Calculated properties

Within r2SCAN+rVV10, the band of the C-C stretch of CH bonded to two C and Ru (mixed with the bend of CH bonded to two C and Ru; the highest in wavenumber of 4 such; 2 modes per cell) at the reacting site after the step RuCp2 → Ru(C5H5)* + C5H5* on Ru(0001), with a quarter layer of O in hcp hollows (2×2) (1.0 nm² cell) (remark: the product may have lower forms) is found to have an average bond length for the stretching mode of 1.430 Å, a longitudinal Cartesian force constant between the bonded atoms of 27.6 eV/Å² and a proportion of the band due to the named motion of 76 %.
the reaction cyclo[CH2CH2CH2CH2CHCH]* → cyclo[CH2CH2CH2CHCHCH]* + H* on Mo/Si-terminated tetragonal MoSi2(110) was studied in RPBE//rev-vdW-DF2 (remark: not checked against measurements), where its energy of reaction with all species adsorbed separately equals 0.59 eV.
Within r2SCAN on HSE06 geometries, substitutional tungsten on the germanium site in rutile GeO2 (charge +1, spin 1/2, about D2h symmetry, nucleus: Ge with 6 O at 1.85 to 1.92 Å, 2.95 Å from the atom with the most spin, mean of 2 alike) is found to have a site spin magnetisation (Voronoi-cell integration) of 0.024 electrons.
Within r2SCAN molecular dynamics, the recoil ejection of W from the surface of clean W(110) surface after addition of 3.5 H/nm² (W kicked along the outward surface normal with 11.21 eV, bonded by 10 W-W and 1 W-H bonds, 1.06 Å beneath the topmost atom, 0.85 nm² supercell, T = 0 K, single trajectory) is found to have a peak restoring force on W of 3.96 eV/Å, an outward normal displacement of W at peak force of 1.58 Å, an off-normal flight angle at the point of W escape of 14 deg, a surface-parallel component of the W kinetic energy at escape of 0.04 eV, a slab kinetic energy as the W atom clears the surface of 0.46 eV and a Δr_max of the slab atoms as the ejected W comes clear of 0.32 Å.
Within binary-encounter-Bethe (BEB) theory on Hartree-Fock orbitals with an ωB97M-V threshold, gaseous GaH (name: gallium monohydride) (remark: this method missed its lab check) is found to have a σ_max (total electron-impact ionization) of 4.26 Å².
the saddle point for H migration into the Pd(111) surface (H loading 10.1 atoms/nm² (6 per cell), one atom—the most weakly bound—between its preferred sites ≤ 2.15 Å and 2.15–4.3 Å deep, rest of the layer on the surface) was studied in rev-vdW-DF2, where its H height above the topmost atoms of the clean surface equals -2.18 Å, its r(H–nearest Pd) equals 1.69 Å, its distance between H and its nearest H neighbour in the adsorbed layer equals 4.12 Å and its q_Bader(H) equals -0.02 e.
Within B3LYP-D4/C-PCM, the aqueous cleavage of the Si-N bond of Si(OPO(OH)2)(OH)2-NHSiH3 (a cluster model of nitride in phosphoric acid) by two HF (3 further explicit waters, etchant at 1 mol/L, its parts already together, associative path) (remark: this method missed its lab check; ωB97M-V's Si-N barriers are far below those from measured etch rates) is found to have a ΔG at 25 °C from the lower to the upper of the two points defining the ωB97M-V barrier of 46.7 kJ/mol.
Within RPBE, cubic VC (space group Fm-3m, cubic) (under uniaxial tension along [111], all other stress components relaxed) (remark: past the first instability in r2SCAN) is found to have a true tensile stress at 25% strain of 70.0 GPa, a true tensile stress at 27.5% strain of 72.6 GPa, a true tensile stress at 30% strain of 74.5 GPa, a true tensile stress at 32.5% strain of 75.8 GPa, a true tensile stress at 35% strain of 76.3 GPa and a true tensile stress at 37.5% strain of 75.6 GPa.
Dissolved In in Ta2C (space group P-3m1) (rich limits set by the pure elements or spontaneous vacancies, ignoring other compounds) was studied in DFT (r2SCAN) (remark: not checked against measurements), where its Q_int (equilibrium, Ta-rich, from the most stable site) equals 9.09 eV and its Q_int (equilibrium, C-rich, from the most stable site) equals 10.19 eV.
the reaction Hf(NH3)Cp2Cl2* → HfCp2Cl2* + NH3* on Hf/N-terminated HfN(100) was studied in harmonic transition-state theory on r2SCAN+rVV10//rev-vdW-DF2 (remark: the same calculation in rev-vdW-DF2 missed its lab check on barriers; only an estimate, as no saddle converged), where its log10(k_f/s⁻¹) at 200 °C equals 11.5, its log10(k_f/s⁻¹) at 300 °C equals 12.0, its log10(k_f/s⁻¹) at 400 °C equals 12.3 and its log10 of the backward rate constant in site⁻¹ s⁻¹ at 300 °C and unit coverages equals 3.5.
Vacancy-mediated migration of silver in hexagonal NbSi2 (space group P6222, hexagonal) (substituting for Si, as a complex with a vacant Si site) was studied in RPBE on r2SCAN geometries (remark: not checked against measurements), where its E_b(solute–vacancy), with E_b > 0 for attraction equals 0.22 eV.
Within DFT (r2SCAN), Y on La's site next to Zr on La's site in hexagonal La2O3 (space group P-3m1) (charge +1, on the O site with 4 La at 2.37 to 2.45 Å) (remark: such values missed their lab check) is found to have an initial-state O 1s core-level shift (CLS) in binding energy vs. pristine bulk, mean over 2 atoms 5.4 Å from the defect centre of 0.01 eV and an O 1s XPS binding energy shift from the pristine host (initial-state approximation, one atom 6.3 Å away from the defect center) of -0.14 eV.
Within hybrid DFT (HSE06), a magnesium–vacancy defect pair (Mg_Ga–V_As) in zinc blende GaAs (charge +1, spin 1/2, about C3v symmetry, nucleus: Ga with 4 As at 2.46 to 2.48 Å, 3.82 Å from the atom with the most spin, mean of 6 alike) (remark: this charge is never the stable one; not fully relaxed; the isotropic part lacks core polarization) is found to have a ⁶⁹Ga A-tensor eigenvalue of least magnitude of 32.6 MHz, an intermediate-magnitude principal value of the ⁶⁹Ga hyperfine tensor of 33.2 MHz and a gallium-69 hyperfine parameter along the principal axis of strongest coupling of 38.3 MHz.
Within HSE06 ΔSCF on r2SCAN geometries, an O atom (of a hydroxyl; neighbours Ga at 2.04 Å (which has 6 O), In at 2.32 Å (5 O), In at 2.39 Å (6 O); H at 0.971 Å; 0.97 Å from the defect) at interstitial H (charge +1; as a hydroxyl; nearest metals Ga at 2.4 Å, In at 2.6 Å, Ga at 2.9 Å, In at 2.9 Å and In at 3.1 Å) in amorphous InGaO_x (In/Ga = 2/1) (remark: a learned potential made the glass; without the cell's charged background, about 0.2 eV higher per unit of positive charge) is found to have an O 1s core-level shift (CLS) from the mean O binding energy in the pristine film of 1.82 eV.
Within rev-vdW-DF2, the reaction Sc(Me-amd)Cp2* + H* → ScCp2* + HMe-amd* on Sc/Si-terminated ScSi(010) (axes c < a < b) (HMe-amd: N,N'-dimethylacetamidine, Me-amd: N,N'-dimethylacetamidinate) (remark: this method puts whole depositions too far uphill; an adsorbate's ring lies on the surface, and has nearly left its metal) is found to have an energy of reaction with all species adsorbed separately of 1.09 eV.
cubic Ni3Al (space group Pm-3m, cubic) (Cu₃Au-type, simple shear on the (111) plane in the [11-2] direction, other stress components relaxed) was studied in DFT (PBEsol) (remark: not checked against measurements; in PBEsol an instability sets in before the peak), where its shear strain (engineering) at peak stress equals 17.5 %.